We ran DFT (r2SCAN) on Eu2Zn2SiGe [P-6m2] and found that its V/N is 22.2 Å^3/atom.

We ran vdW-DF on SnSiO3 [Cmcm] (remark: doubtful: it relaxed to a cell whose proportions differ from the given one's by over 8%) and found that its electron effective mass is 1.16 m0.

When NbTaCr$_{2}$C$_{4}$ [P2/m, monoclinic] is calculated with r2SCAN+rVV10, the V/N is 10.1 Å^3/atom.

When Sn$_{3}$Te$_{4}$ [R-3m, rhombohedral] (+1.5% biaxial strain in the (0001) plane) is calculated with rVV10, the DOS near E$_{F}$ (about ±0.2 eV) is 0.376 states/eV per atom, the elastic strain energy is 2.819 meV per atom and the half-trace of the in-plane stress tensor (compression negative) is 0.850 GPa.

We ran DFT (PBEsol) on NaLuTe2 [R-3m] and found that its enthalpy of formation is -1.24 eV/atom.

When PdCoTi$_{6}$ [Pm-3, cubic] is calculated with DFT (r2SCAN), the DOS near E$_{F}$ (about ±0.2 eV) is 1.351 states/eV per atom.

When Ga$_{3}$PdPt$_{2}$YCa$_{2}$ [Amm2, orthorhombic] (at 3 GPa) is calculated with DFT (PBEsol), the V/N is 18.7 Å^3/atom.

We ran hybrid DFT (HSE06) on PdPtSi$_{2}$ [P4/mmm, tetragonal] and found that its DOS near E$_{F}$ (about ±0.2 eV) is 0.274 states/eV per atom and its average electron speed at the Fermi level is 10.85 10⁵ m/s.

When CdAl$_{2}$Co$_{4}$Mn [Pmmm, orthorhombic] is calculated with DFT (r2SCAN), the mass per unit volume is 7.665 g/cm3, the average nearest-neighbor distance is 2.454 Å, the a-axis lattice constant is 2.896 Å, the lattice constant b is 4.147 Å, the c lattice constant is 8.244 Å and the avg. NN distance at the Cd site (14 neighbors) is 2.740 Å.

We ran rVV10 on FeCl$_{2}$ (iron dichloride) [P2$_{1}$, monoclinic] (remark: not the ground state) and found that its largest on-site spin moment is 3.485 μB. In the lab, FeCl2 (R-3m) shows an ordered moment of 4.2 μB (for Fe, 4.2 K).

We ran DFT (r2SCAN) on In2Al5P6As [R3m] (+1.5% biaxial strain in the (11-20) plane) and found that its computed min. direct gap is 2.113 eV.

We ran DFT (r2SCAN) on V2Ta2Mo3 [C2/m] (on the lattice of V2W2Mo3) and found that its DOS near E$_{F}$ (about ±0.2 eV) is 0.757 states/eV per atom.

When GaCdZnLiSe$_{4}$ [I-4, tetragonal] is calculated with DFT (PBEsol), the electron effective mass is 0.14 m0.

We ran optB88-vdW on Hf2NbSnS8 [P2/m] (remark: doubtful: it includes the strain energy of another functional's geometry) and found that its enthalpy of formation is -1.29 eV/atom.

We ran DFT (LDA) on C10H15N3O8 [P1] (remark: doubtful) and found that its hole effective mass (harmonic mean over directions) is 3.187 m0.

We ran DFT (r2SCAN) on ZnPbO3 [R32] (R32 order with 57% unlike pairs) and found that its enthalpy of formation is -1.21 eV/atom.

We ran DFT (LDA) on ZrAg$_{2}$Rb$_{2}$Se$_{4}$ [C222, orthorhombic] (at 4 GPa) and found that its electron effective mass is 0.31 m0.

When Al$_{5}$In$_{3}$N$_{7}$P [P3m1, trigonal] is calculated with DFT (PBEsol), the V/N is 13.1 Å^3/atom.

We ran HSE06+D3 on C$_{7}$H$_{5}$P [Pc, monoclinic] and found that its computed band gap is 3.80 eV.

We ran HSE06+BSE on Ca$_{2}$SrTe$_{3}$ [P-3m1, trigonal] and found that its R at 589 nm is 23.16 % and its refractive index n (λ = 589 nm) is 2.856.

We ran DFT (r2SCAN) on CdFeC2O6 [R-3] and found that its mass per unit volume is 4.555 g/cm3, its average nearest-neighbor distance is 1.472 Å, its a-axis lattice constant is 4.813 Å, its c lattice constant is 15.71 Å and its avg. NN distance at the Fe site (6 neighbors) is 2.123 Å.

When Cu$_{2}$ZnSnS$_{4}$ (copper zinc tin sulphide) [Pmn2$_{1}$, orthorhombic] (at 12 GPa) is calculated with hybrid DFT (HSE06), the computed min. direct gap is 1.732 eV and the median of the optical transition energies is 7.006 eV.

We ran DFT (LDA) on CuBa$_{2}$O$_{3}$ [Immm, orthorhombic] (+2.4% uniaxial strain along [010]) and found that its DOS near E$_{F}$ (about ±0.2 eV) is 0.119 states/eV per atom.

We ran PET-OMat-S+D3(BJ) (machine-learned potential) on ordered HfS$_{0.5}$Se$_{1.5}$ [P3m1, trigonal] and found that its lowest zone-center optical phonon frequency (negative if imaginary) is 25.86 1/cm.

When alpha-silver gallate (-0.8% uniaxial strain along [0001]) is calculated with DFT (r2SCAN), the electron effective mass is 0.35 m0.

When HfTaSeTe3 [Pm] (+2% biaxial strain in the (001) plane) is calculated with N12, the DOS near E$_{F}$ (about ±0.2 eV) is 0.499 states/eV per atom.

When ZrWTa$_{2}$Se$_{8}$ [P-6m2, hexagonal] is calculated with HSE06+D3(BJ), the computed band gap is 0.00 eV.

When Zr4FeIr3 [I4/mmm] is calculated with DFT (PBEsol), the V/N is 17.1 Å^3/atom.

When BaSrPbF6 [Imm2] is calculated with HSE03, the computed band gap is 6.11 eV.

When TiZnCu$_{2}$S$_{4}$ [I-4, tetragonal] is calculated with PET-MAD-S 1.6 (machine-learned potential), the bulk elastic modulus is 82 GPa.

We ran SCAN+rVV10 on ZnPb$_{4}$SeTe$_{4}$ [I4/mmm, tetragonal] and found that its V/N is 31.7 Å^3/atom.

We ran TASK on Ni$_{2}$Co$_{2}$GeSi [P4/mmm, tetragonal] (on the lattice of Ni2Pd2GeSi) and found that its computed band gap is 0.00 eV.